Formula; Space group; Case; Method; DOS within ~0.4 eV of EF [states/eV per atom]
Ge7Si4C3; R3m; neutral vacant Si site (site 2 of 4), 42 atoms per supercell; DFT-r2SCAN; 0.141